Simulation summary

We ran r²SCAN on the Sb_{Sn} defect (next to 1 Ge and 3 Sn) in SnGe2 (#8) (1 in 12) and found that its cell length a is 15.73 Å, its cell length b is 4.228 Å, its unit-cell parameter c is 10.05 Å, its average distance from the dopant site to its 4 nearest neighbors is 2.773 Å and its volume change per atom is 0.380 %.
When Ru5RhPt2 (#156) is calculated with PET-OMAD-S (machine-learned potential), the GH is 123.8 GPa, the isotropic Young's modulus in the Voigt–Reuss–Hill (VRH) scheme is 327.1 GPa, the C11 is 526.5 GPa, the C12 is 193.5 GPa, the C13 is 194.7 GPa and the C33 is 512.0 GPa.
When Ba2Au5Ga (#107) is calculated with GGA-PBEsol, the E_form is -0.52 eV atom⁻¹.
We ran GGA-PBEsol on the N_{O} defect (site 2 of 3) in BaHfAs2O8 (#12) (1 in 24) (remark: doubtful: two programs disagree under PBEsol) and found that its maximum site-projected spin moment is 0.566 Bohr magnetons.